First-principles data

BaRu2Sb2 (space group I4/mmm)
functional: PBEsol+DMFT
maximum dynamically screened moment of a d shell in the paramagnetic state: 0.051 μ_B
max. d-shell μ_inst: 1.446 μ_B
mass enhancement factor: 1.120

FePdAs (space group P4/nmm), on the lattice of FePdP
functional: PBEsol+DMFT
maximum dynamically screened moment of a d shell in the paramagnetic state: 0.887 μ_B
max. d-shell μ_inst: 1.869 μ_B
mass enhancement factor: 1.970

NbMoWReSe8 (space group Pmm2), +0.75% biaxial strain in the (010) plane
functional: PBEsol+DMFT
maximum dynamically screened moment of a d shell in the paramagnetic state: 0.142 μ_B
max. d-shell μ_inst: 1.767 μ_B
mass enhancement factor: 1.048

VScO3 (space group P6_3/mmc)
functional: PBEsol+DMFT
maximum dynamically screened moment of a d shell in the paramagnetic state: 1.985 μ_B
max. d-shell μ_inst: 2.145 μ_B

Ag2MnSeO6 (space group R3), on the lattice of Ag2MnTeO6
functional: PBEsol+DMFT
maximum dynamically screened moment of a d shell in the paramagnetic state: 3.004 μ_B
max. d-shell μ_inst: 3.198 μ_B

MnRhPdGa (space group F-43m)
functional: PBEsol+DMFT
maximum dynamically screened moment of a d shell in the paramagnetic state: 3.945 μ_B
max. d-shell μ_inst: 4.043 μ_B

ScMnAu2 (space group P4/mmm)
functional: PBEsol+DMFT
remark: not the ground state
maximum dynamically screened moment of a d shell in the paramagnetic state: 3.614 μ_B
max. d-shell μ_inst: 3.732 μ_B

RuAl2 (space group I4/mmm)
functional: PBEsol+DMFT
maximum dynamically screened moment of a d shell in the paramagnetic state: 0.043 μ_B
max. d-shell μ_inst: 1.383 μ_B
mass enhancement factor: 1.091

CoPd (space group Pmma)
functional: PBEsol+DMFT
maximum dynamically screened moment of a d shell in the paramagnetic state: 1.655 μ_B
max. d-shell μ_inst: 1.903 μ_B
mass enhancement factor: 4.838

La2Ni4Al3Si (space group P-4m2), on the lattice of La2Pd4Al3Si
functional: PBEsol+DMFT
maximum dynamically screened moment of a d shell in the paramagnetic state: 0.106 μ_B
max. d-shell μ_inst: 0.995 μ_B
mass enhancement factor: 1.187

ordered TiSe1.5Te0.5 (space group R3m)
functional: PBEsol+DMFT
maximum dynamically screened moment of a d shell in the paramagnetic state: 0.130 μ_B
max. d-shell μ_inst: 1.521 μ_B

RuGaCl6 (space group R-3), +3% biaxial strain in the (0001) plane
functional: PBEsol+DMFT
maximum dynamically screened moment of a d shell in the paramagnetic state: 0.911 μ_B
max. d-shell μ_inst: 1.472 μ_B